| compound | symmetry | case | functional | remark | substitution energy [eV] |
|---|---|---|---|---|---|
| Ge6C | C2/m | Ge-site P (PGe) (site 5 of 6), 1-in-24 replacement | HSE06 | doubtful: it includes the strain energy of another functional's geometry | 0.13 |
| In3Ga4PAs6 | Cm | Si substituting for Ga (site 3 of 4), 1 in 12 | MS1 | doubtful: it includes the strain energy of another functional's geometry | 1.38 |
| Zr2Sn3S5Se5 | P3m1 | Se-site Br (BrSe) (site 5 of 5), 1-in-15 replacement | HSE06+D3(BJ) | doubtful: it includes the strain energy of another functional's geometry | -0.23 |
| TaMoIr2Co4 | Amm2 | Mo-site Cr (CrMo), 1-in-4 replacement | PBEsol | - | 0.63 |